DFT results

Mg2Ga2Se2S3 (P-3m1)
functional: r2SCAN+rVV10
calculated minimum direct band gap: 1.99 eV